Silicon at the aluminum position paired with a vacancy on the oxygen sublattice (Si(Al)–V(O)) in sapphire (aluminum(III) oxide) (charge 0, spin 1/2, about C1 symmetry, nucleus: O with 1 Si at 1.81 Å and 3 Al at 1.88 to 1.98 Å, 1.81 Å from the atom with the most spin) was studied in HSE06 (remark: this charge is never the stable one), where its PAW-sphere p spin population of the atom equals 0.024 electrons.
A vacancy on the silicon sublattice paired with the hydrogen interstitial (V(Si)–Hᵢ) in α-quartz silicon(IV) oxide (charge 0, spin 1/2, about C1 symmetry, nucleus: O with 1 O at 1.33 Å, part of the defect and with the most spin) was studied in HSE06, where its PAW-sphere p spin population of the atom equals 0.599 electrons.
Lanthanum at the hafnium position (La(Hf)) in ordered Hf₀.₅Zr₀.₅O₂ (Pc) (polar orthorhombic phase, Hf and Zr in alternate (001) planes, charge +2, spin 3/2, about C1 symmetry, nucleus: O with 2 Hf at 2.14 to 2.19 Å, 1 O at 2.29 Å and 1 Zr at 2.31 Å, with the most spin) was studied in HSE06 (remark: a lower, rearranged state exists; the defect's images may have set the spin's place), where its PAW-sphere p spin population of the atom equals 0.524 electrons.
Within HSE06, Re on Ga's site in InGaZnO4 (P2/m) (Ga and Zn ordered in rows, charge +3, spin 1/2, about Cs symmetry, nucleus: O with 1 Re at 1.87 Å and 3 In at 2.34 to 2.38 Å, 1.87 Å from the atom with the most spin) is found to have a PAW-sphere p spin population of the atom of 0.052 electrons.
Fe on Ga's site next to a vacancy of N in wurtzite GaN (P63mc) (charge +1, spin 5/2, about Cs symmetry, nucleus: N with 1 Fe at 1.94 Å and 3 Ga at 1.95 to 1.96 Å, 1.94 Å from the atom with the most spin) was studied in HSE06, where its PAW-sphere p spin population of the atom equals 0.106 electrons.
Nitrogen at the oxygen position (N(O)) in ZnO (zinc monoxide) (charge +1, spin 1, about C1 symmetry, nucleus: O with 4 Zn at 1.96 to 1.98 Å, 3.14 Å from the atom with the most spin) was studied in HSE06 (remark: this charge is never the stable one), where its PAW-sphere p spin population of the atom equals 0.030 electrons.
Within HSE06, gallium at the tin position (Ga(Sn)) in rutile tin(IV) oxide (P4₂/mnm) (charge 0, spin 1/2, about C2v symmetry, nucleus: O with 2 Sn at 2.19 Å and 1 Ga at 2.20 Å, with the most spin) is found to have a PAW-sphere p spin population of the atom of 0.713 electrons.
A vacancy on the gallium sublattice (V(Ga)) in β-gallium sesquioxide (C2/m) (charge +2, spin 3/2, on the Ga site with 4 O at a mean 1.84 Å, about C1 symmetry, nucleus: O with 1 O at 1.31 Å, 6.47 Å from the atom with the most spin) was studied in HSE06 (remark: a lower, rearranged state exists; the state is in doubt; the ground state is unsure), where its PAW-sphere p spin population of the atom equals 0.522 electrons.
A vacancy on the oxygen sublattice paired with a vacancy on the silicon sublattice (V(O)–V(Si)) in sinoite (disilicon dinitride oxide) (charge -3, spin 1/2, about C1 symmetry, nucleus: N with 3 Si at 1.72 to 1.76 Å, 1.76 Å from the atom with the most spin) was studied in HSE06, where its PAW-sphere p spin population of the atom equals 0.055 electrons.
Ruthenium at the hafnium position (Ru(Hf)) in monoclinic hafnium(IV) oxide (charge 0, spin 1, about C1 symmetry, nucleus: O with 3 Hf at 2.08 to 2.14 Å, 2.68 Å from the atom with the most spin) was studied in HSE06, where its PAW-sphere p spin population of the atom equals 0.035 electrons.
Lanthanum at the zirconium position (La(Zr)) in m-zirconium(IV) oxide (charge 0, spin 1/2, about C1 symmetry, nucleus: O with 1 O at 2.10 Å and 4 Zr at 2.21 to 2.47 Å, 2.1 Å from the atom with the most spin) was studied in HSE06 (remark: a lower, rearranged state exists), where its PAW-sphere p spin population of the atom equals 0.391 electrons.
Within HSE06, chromium at the silicon position (Cr(Si)) in beta-trisilicon tetranitride (P6₃/m) (charge -1, spin 3/2, about Cs symmetry, nucleus: N with 2 Si at 1.68 Å and 1 Cr at 1.89 Å, 1.89 Å from the atom with the most spin) is found to have a PAW-sphere p spin population of the atom of -0.006 electrons.
Nitrogen at the oxygen position (N(O)) in rutile germanium(IV) oxide (P4₂/mnm) (charge +2, spin 1/2, about C1 symmetry, nucleus: O with 3 Ge at 1.89 to 1.92 Å, 2.34 Å from the atom with the most spin) was studied in HSE06 (remark: this charge is never the stable one), where its PAW-sphere p spin population of the atom equals 0.069 electrons.